Relaxed structures from a DFT study of interstitial Be at the In core of the 90° Shockley partial in InP (F-43m)

They can include metastable forms and reference structures, such as a clean host or a free molecule. Learned potentials proposed many of the starting structures, and made any amorphous part.

The defect in the dipole's cell (BeIn288P288, charge +2), relaxed in r2SCAN:
577
Lattice="20.4103 -20.5032 0.021 22.9027 20.5032 -0.0398 0 0 16.707" pbc="T T T"
In 25.872 -13.181 0.01
P 11.415 -10.651 0.023
P 18.671 -10.664 0.009
P 25.868 -10.64 0.009
In 13.835 -9.772 0.013
In 21.085 -9.813 0.008
In 28.279 -9.831 0.02
P 21.138 -7.253 0.009
P 28.306 -7.277 0.016
P 13.881 -7.19 0.013
In 8.939 -6.375 0.009
In 16.331 -6.386 0.013
In 23.547 -6.39 0.008
In 30.702 -6.432 0.034
P 30.781 -3.867 0.015
P 37.684 -3.925 -0.002
P 16.482 -3.826 0.015
P 23.699 -3.831 0.002
In 18.937 -2.976 0.009
In 26.108 -2.959 -0.003
In 11.273 -2.946 0.037
P 19.356 -0.437 0.03
In 8.024 0.438 -0.005
In 21.773 0.453 0.003
In 14.873 0.69 0.001
P 36.869 2.944 -0.01
P 22.081 3 0.001
P 15.09 3.209 -0.003
In 10.201 3.928 0.008
In 24.502 3.873 -0.005
In 17.477 3.973 0.005
P 10.262 6.446 -0.015
P 24.604 6.428 -0.001
P 31.885 6.372 0.04
P 17.468 6.496 0.014
In 12.672 7.253 0.002
In 19.865 7.315 0.003
In 27.025 7.272 0.002
In 34.306 7.265 -0.007
P 12.648 9.787 0.003
P 27.052 9.833 -0.006
P 19.846 9.857 0.009
In 15.043 10.633 0.043
In 22.243 10.706 -0.007
In 29.471 10.686 0.006
P 22.173 13.259 -0.016
P 29.43 13.25 -0.017
In 17.387 14.032 -0.001
In 24.575 14.104 -0.024
In 31.869 3.791 0.114
P 15.001 13.177 0.094
In 33.181 -3.084 0.291
P 10.378 -0.532 0.369
P 33.928 -0.612 0.9
P 36 -0.625 1.74
P 30.054 -0.497 2.01
In 4.528 0.434 2.049
In 25.402 0.451 1.997
In 40.829 0.454 2.031
P 11.456 2.92 2.011
In 23.207 17.518 2.042
P 22.826 20.067 2.028
P 17.607 -17.5 2.085
In 20.011 -16.637 2.089
P 19.902 -14.084 2.092
P 27.065 -14.051 2.079
In 15.024 -13.254 2.098
In 22.304 -13.227 2.094
P 15.034 -10.673 2.098
P 22.281 -10.673 2.094
P 29.453 -10.711 2.104
In 31.856 -9.903 2.106
In 10.213 -9.755 2.117
In 17.46 -9.814 2.1
In 24.677 -9.808 2.1
P 31.842 -7.368 2.103
P 24.72 -7.257 2.095
P 10.226 -7.163 2.099
P 17.518 -7.246 2.108
In 19.947 -6.398 2.099
In 27.123 -6.425 2.097
In 12.663 -6.279 2.088
P 27.231 -3.867 2.083
P 5.181 -3.84 2.096
P 20.104 -3.838 2.104
P 12.733 -3.679 2.06
In 36.509 -3.138 2.103
In 22.532 -2.963 2.087
In 29.625 -3.037 2.099
In 7.589 -2.923 2.101
In 15.256 -2.931 2.071
P 6.895 -0.438 2.069
P 15.749 -0.4 2.111
P 22.96 -0.424 2.067
In 18.195 0.445 2.113
P 4.341 2.992 2.059
P 18.509 2.993 2.105
P 25.717 2.998 2.069
In 35.539 3.731 2.078
In 28.171 3.833 2.076
In 6.7 3.913 2.059
In 13.826 3.897 2.096
In 20.915 3.86 2.097
P 35.504 6.33 2.068
P 13.834 6.435 2.101
P 21.007 6.416 2.095
P 28.247 6.4 2.084
In 9.061 7.25 2.09
In 30.679 7.249 2.133
In 16.241 7.26 2.108
In 23.41 7.283 2.091
P 16.238 9.804 2.125
P 23.431 9.84 2.085
P 30.705 9.832 2.096
In 18.631 10.666 2.1
In 25.841 10.693 2.082
P 18.576 13.217 2.098
P 25.792 13.252 2.069
In 20.962 14.091 2.077
In 28.204 14.109 2.074
P 20.823 16.647 2.055
In 34.221 -6.538 2.229
P 33.032 2.891 2.251
P 34.161 -4 2.412
In 32.354 0.422 2.652
In 10.651 0.489 2.786
P 39.547 -0.433 4.047
In 28.836 0.433 4.042
In 37.07 0.435 3.988
In 8.175 0.608 4.019
P 26.455 -0.44 4.133
P 36.84 2.978 4.148
In 39.276 3.849 4.127
P 24.42 16.651 4.134
In 19.626 17.531 4.132
P 21.204 -17.509 4.177
In 23.595 -16.642 4.181
P 16.269 -14.094 4.179
P 23.494 -14.092 4.183
In 18.687 -13.235 4.18
In 25.884 -13.232 4.185
P 11.419 -10.669 4.196
P 18.673 -10.675 4.183
P 25.85 -10.687 4.185
In 28.252 -9.879 4.189
In 13.835 -9.769 4.181
In 21.086 -9.821 4.183
P 21.141 -7.264 4.182
P 28.251 -7.339 4.186
P 13.867 -7.184 4.18
In 30.66 -6.592 4.197
In 16.313 -6.352 4.189
In 23.545 -6.396 4.181
In 9.021 -6.227 4.183
P 30.641 -4.07 4.171
P 37.694 -3.901 4.206
P 16.433 -3.78 4.193
P 23.69 -3.841 4.174
P 9.051 -3.61 4.162
In 3.915 -2.988 4.173
In 18.907 -2.962 4.183
In 26.098 -2.987 4.169
In 11.623 -2.851 4.244
P 3.482 -0.448 4.176
P 19.335 -0.423 4.208
In 1.085 0.443 4.157
In 21.781 0.446 4.164
In 14.642 0.462 4.236
P 14.937 3 4.183
P 22.095 2.994 4.176
P 29.361 2.953 4.186
P 7.872 3.138 4.151
In 10.301 3.867 4.179
In 17.337 3.854 4.192
In 24.516 3.863 4.16
P 10.278 6.414 4.168
P 17.41 6.403 4.195
P 24.621 6.426 4.17
P 31.879 6.36 4.244
In 34.307 7.245 4.164
In 12.659 7.281 4.189
In 19.81 7.263 4.182
In 27.04 7.288 4.169
P 12.641 9.815 4.187
P 19.825 9.814 4.183
P 27.08 9.858 4.166
In 15.048 10.615 4.222
In 22.222 10.684 4.174
In 29.5 10.739 4.175
P 22.166 13.24 4.164
P 29.504 13.324 4.154
In 17.387 14.047 4.192
In 24.566 14.096 4.155
In 31.852 3.781 4.333
P 15.021 13.152 4.271
In 32.926 -3.123 4.492
P 12.249 -0.361 4.531
P 32.255 -0.633 5.127
P 30.178 -0.631 5.951
P 36.116 -0.496 6.136
In 40.786 0.444 6.142
P 5.212 -3.814 6.247
In 29.584 -3.124 6.243
In 7.626 -2.905 6.22
P 7.152 -0.372 6.151
P 22.951 -0.429 6.248
In 4.721 0.445 6.208
In 25.363 0.465 6.242
P 11.428 2.803 6.233
P 4.385 2.994 6.237
In 28.136 3.862 6.247
P 25.808 13.261 6.239
In 20.962 14.096 6.249
In 28.221 14.127 6.234
P 20.82 16.654 6.223
In 23.206 17.524 6.219
P 22.809 20.071 6.185
P 17.586 -17.506 6.259
In 20 -16.647 6.263
P 19.892 -14.091 6.271
P 27.081 -14.041 6.282
In 15.068 -13.216 6.271
In 22.298 -13.236 6.272
P 22.273 -10.681 6.274
P 29.458 -10.698 6.278
P 15.052 -10.65 6.266
In 31.856 -9.877 6.299
In 10.212 -9.76 6.28
In 17.475 -9.802 6.268
In 24.67 -9.819 6.27
P 24.707 -7.269 6.272
P 31.844 -7.34 6.308
P 10.226 -7.169 6.27
P 17.53 -7.24 6.262
In 27.112 -6.455 6.277
In 19.955 -6.395 6.267
In 12.676 -6.334 6.299
P 27.194 -3.902 6.268
P 12.773 -3.763 6.339
P 20.11 -3.839 6.26
In 22.534 -2.967 6.262
In 36.5 -3.043 6.277
In 15.261 -2.908 6.316
In 18.158 0.439 6.313
Be 11.453 0.639 6.251
P 18.502 2.985 6.275
P 25.697 3.008 6.258
In 13.765 3.84 6.27
In 6.739 3.924 6.266
In 20.908 3.856 6.261
In 35.632 3.853 6.278
P 13.821 6.393 6.262
P 21.008 6.414 6.265
P 28.236 6.422 6.265
P 35.553 6.414 6.254
In 16.222 7.238 6.286
In 9.077 7.261 6.254
In 23.413 7.281 6.256
In 30.665 7.274 6.308
P 16.233 9.786 6.307
P 23.438 9.841 6.258
P 30.699 9.849 6.27
In 18.628 10.648 6.272
In 25.849 10.698 6.252
P 18.584 13.199 6.27
In 34.234 -6.526 6.374
P 15.707 -0.371 6.394
P 33.216 2.946 6.432
P 34.186 -3.984 6.49
In 33.838 0.47 6.822
P 10.652 -0.367 7.96
In 29.138 0.44 8.191
In 37.347 0.414 8.171
P 21.215 -17.511 8.343
In 23.606 -16.645 8.342
P 8.867 -3.777 8.336
In 3.96 -2.971 8.34
In 26.108 -2.959 8.348
In 11.286 -2.863 8.264
P 3.567 -0.425 8.311
P 19.403 -0.45 8.339
P 26.653 -0.432 8.253
P 39.73 -0.448 8.276
In 1.121 0.439 8.303
In 8.265 0.482 8.276
In 21.801 0.453 8.33
P 36.869 2.946 8.346
P 7.936 3.027 8.325
P 22.09 3.001 8.35
P 29.396 2.982 8.312
In 10.327 3.853 8.292
In 24.507 3.878 8.345
In 39.281 3.865 8.324
P 10.277 6.401 8.325
In 12.66 7.262 8.343
In 34.304 7.261 8.346
P 27.058 9.843 8.347
In 22.241 10.706 8.345
P 22.183 13.263 8.337
P 29.447 13.271 8.332
In 24.587 14.116 8.327
P 24.453 16.674 8.305
In 19.63 17.501 8.319
P 16.273 -14.08 8.366
P 23.507 -14.088 8.355
In 18.691 -13.225 8.361
In 25.883 -13.18 8.352
P 11.415 -10.657 8.374
P 18.67 -10.664 8.362
P 25.871 -10.639 8.361
In 13.845 -9.808 8.367
In 21.085 -9.812 8.362
In 28.282 -9.831 8.363
P 21.137 -7.253 8.362
P 28.305 -7.276 8.367
P 13.905 -7.241 8.357
In 16.339 -6.391 8.359
In 23.547 -6.39 8.36
In 30.701 -6.431 8.383
In 8.957 -6.344 8.358
P 30.778 -3.866 8.368
P 37.686 -3.924 8.353
P 16.495 -3.835 8.357
P 23.699 -3.83 8.352
In 18.943 -2.98 8.359
P 15.01 3.125 8.359
In 17.393 3.92 8.36
P 24.608 6.433 8.351
P 31.883 6.369 8.392
P 17.45 6.456 8.369
In 19.844 7.298 8.355
In 27.028 7.28 8.355
P 12.65 9.795 8.352
P 19.844 9.845 8.362
In 15.045 10.634 8.393
In 29.476 10.703 8.358
P 15.003 13.179 8.447
In 17.388 14.033 8.352
In 14.64 0.606 8.533
In 31.868 3.789 8.466
In 33.178 -3.084 8.644
P 33.921 -0.612 9.253
In 12.141 0.562 9.782
P 35.992 -0.624 10.093
P 12.752 -3.709 10.3
In 25.422 0.452 10.342
P 17.619 -17.496 10.437
In 20.026 -16.637 10.435
P 19.906 -14.083 10.444
P 27.078 -14.038 10.428
In 22.309 -13.228 10.441
P 22.282 -10.673 10.447
P 29.457 -10.703 10.449
P 24.718 -7.255 10.449
P 10.231 -7.161 10.446
In 27.122 -6.423 10.449
In 12.674 -6.295 10.394
P 27.228 -3.865 10.437
P 5.216 -3.807 10.445
In 22.536 -2.961 10.439
In 15.286 -2.928 10.421
P 30.047 -0.495 10.364
P 7.199 -0.379 10.43
P 15.967 -0.444 10.449
P 22.987 -0.425 10.401
In 4.74 0.442 10.4
In 18.337 0.441 10.45
In 40.852 0.459 10.373
P 4.378 2.988 10.411
P 11.448 2.993 10.421
P 18.526 2.996 10.443
P 25.726 3 10.418
In 35.537 3.732 10.432
In 28.177 3.836 10.427
In 6.723 3.931 10.367
In 20.923 3.871 10.441
In 13.8 3.955 10.424
P 35.503 6.33 10.422
P 21.015 6.425 10.445
P 28.25 6.404 10.435
P 13.849 6.482 10.448
In 9.074 7.258 10.398
In 23.417 7.293 10.441
P 30.706 9.836 10.446
P 23.44 9.852 10.437
In 25.85 10.709 10.434
P 18.585 13.225 10.45
P 25.81 13.271 10.421
In 20.971 14.098 10.428
In 28.224 14.133 10.422
P 20.835 16.654 10.406
In 23.221 17.524 10.391
P 22.858 20.073 10.357
In 15.023 -13.256 10.458
P 15.034 -10.676 10.465
In 31.858 -9.892 10.451
In 10.214 -9.753 10.465
In 17.46 -9.817 10.454
In 24.678 -9.806 10.45
P 31.842 -7.359 10.455
P 17.52 -7.25 10.46
In 19.947 -6.4 10.453
P 20.11 -3.84 10.455
In 36.507 -3.135 10.455
In 29.622 -3.036 10.453
In 7.638 -2.924 10.452
In 16.258 7.278 10.456
In 30.68 7.252 10.484
P 16.248 9.818 10.477
In 18.64 10.675 10.451
In 34.222 -6.533 10.58
P 33.031 2.891 10.604
P 34.16 -3.997 10.765
In 32.348 0.422 11.007
P 12.475 -0.499 12.146
In 37.07 0.437 12.334
P 39.548 -0.431 12.379
In 28.834 0.435 12.4
P 21.214 -17.51 12.525
In 23.604 -16.645 12.522
P 16.269 -14.091 12.538
P 23.498 -14.094 12.532
In 18.688 -13.233 12.53
In 25.884 -13.228 12.529
P 11.419 -10.663 12.547
P 18.673 -10.673 12.538
P 25.851 -10.684 12.537
In 28.253 -9.877 12.535
In 21.086 -9.819 12.535
In 13.828 -9.747 12.54
P 21.139 -7.261 12.539
P 28.252 -7.337 12.538
P 13.853 -7.154 12.531
In 16.313 -6.366 12.542
In 23.544 -6.392 12.536
In 9.025 -6.244 12.536
P 30.64 -4.068 12.526
P 16.443 -3.801 12.544
P 23.689 -3.837 12.531
P 9.054 -3.623 12.524
In 3.929 -2.983 12.522
In 18.917 -2.964 12.536
In 26.097 -2.983 12.525
In 11.633 -2.935 12.47
P 3.54 -0.436 12.47
P 26.45 -0.436 12.494
In 1.124 0.444 12.476
In 14.833 0.451 12.518
In 21.861 0.451 12.518
P 14.954 3.007 12.494
P 22.114 3.003 12.518
P 29.362 2.955 12.54
P 36.842 2.981 12.499
P 7.837 3.163 12.51
In 17.356 3.86 12.526
In 24.53 3.871 12.51
In 39.278 3.852 12.477
In 10.236 3.968 12.457
P 17.424 6.41 12.542
P 24.628 6.432 12.52
P 10.276 6.484 12.521
In 34.308 7.249 12.517
In 12.676 7.312 12.53
In 19.823 7.27 12.532
In 27.046 7.293 12.52
P 12.642 9.84 12.54
P 19.832 9.821 12.535
P 27.083 9.862 12.517
In 22.229 10.691 12.526
In 29.503 10.74 12.527
P 22.173 13.247 12.516
P 29.504 13.325 12.507
In 17.391 14.054 12.543
In 24.574 14.103 12.506
P 24.431 16.659 12.486
In 19.629 17.535 12.48
In 30.661 -6.591 12.551
P 37.696 -3.896 12.556
P 19.445 -0.44 12.552
In 8.097 0.633 12.584
P 31.88 6.363 12.596
In 15.054 10.629 12.571
P 15.023 13.163 12.622
In 31.852 3.783 12.687
In 32.925 -3.121 12.845
In 10.733 0.753 13.358
P 32.253 -0.632 13.483
P 30.177 -0.63 14.308
P 36.119 -0.494 14.484
In 40.778 0.443 14.472
P 22.799 20.07 14.488
P 17.583 -17.507 14.608
In 19.995 -16.645 14.607
P 19.892 -14.09 14.621
P 27.066 -14.036 14.639
In 15.065 -13.203 14.626
In 22.296 -13.234 14.619
P 22.274 -10.679 14.626
P 29.453 -10.682 14.634
P 15.046 -10.631 14.624
In 10.217 -9.757 14.634
In 17.475 -9.801 14.625
In 24.671 -9.817 14.623
P 24.707 -7.267 14.626
P 10.23 -7.163 14.628
P 17.525 -7.239 14.623
In 27.114 -6.456 14.631
In 19.952 -6.394 14.626
In 12.664 -6.273 14.649
P 27.194 -3.902 14.623
P 5.189 -3.838 14.607
P 20.108 -3.836 14.622
In 29.585 -3.124 14.599
In 7.605 -2.955 14.588
In 22.535 -2.963 14.621
In 36.501 -3.042 14.628
P 6.985 -0.445 14.586
P 22.956 -0.425 14.636
In 4.591 0.435 14.608
In 18.276 0.448 14.623
In 25.368 0.467 14.613
P 4.35 2.991 14.604
P 11.457 2.96 14.635
P 18.528 3.001 14.614
P 25.699 3.011 14.614
In 6.694 3.934 14.63
In 13.864 3.904 14.587
In 20.934 3.864 14.604
In 28.137 3.864 14.602
In 35.633 3.856 14.63
P 13.841 6.44 14.608
P 21.017 6.421 14.618
P 28.237 6.424 14.618
P 35.554 6.418 14.607
In 9.052 7.284 14.612
In 16.249 7.266 14.63
In 23.421 7.282 14.608
P 23.438 9.841 14.611
P 30.702 9.851 14.622
In 18.637 10.66 14.623
In 25.849 10.691 14.605
P 18.586 13.208 14.621
P 25.798 13.252 14.594
In 20.964 14.1 14.6
In 28.21 14.107 14.59
P 20.818 16.657 14.573
In 23.204 17.524 14.568
In 31.856 -9.874 14.659
P 31.844 -7.338 14.663
In 34.234 -6.524 14.728
P 12.729 -3.662 14.689
In 15.269 -2.936 14.657
P 15.848 -0.418 14.659
In 30.667 7.276 14.661
P 16.24 9.808 14.658
P 34.187 -3.982 14.842
P 33.217 2.949 14.785
In 33.842 0.472 15.175
In 29.138 0.441 16.55
In 37.352 0.412 16.52
In 12.172 1.074 16.517
P 26.652 -0.432 16.621
P 39.737 -0.447 16.62
In 1.016 0.436 16.649
P 21.186 -17.51 16.697
In 23.573 -16.636 16.706
P 16.273 -14.079 16.715
P 23.494 -14.082 16.709
In 18.691 -13.225 16.714
P 8.838 -3.813 16.704
In 3.932 -2.99 16.703
P 3.417 -0.461 16.661
P 7.871 3 16.688
P 29.396 2.983 16.668
In 39.279 3.865 16.673
P 24.428 16.658 16.659
In 19.628 17.5 16.671
